compound; symmetry; case; theory; remark; minimum Al-As bond length in the As core [angstrom]; max. Al-As bond length, As core [angstrom]; As-As bond length at the As core [angstrom]
AlAs; F-43m; 90° Shockley partial, Burgers vector 1/6⟨112⟩, line along ⟨110⟩, glide plane (111), core structure: glide set, with the double-period reconstruction, dipole array with cores 20 Å apart; DFT-r2SCAN; not checked against measurements; 2.39; 2.56; 2.51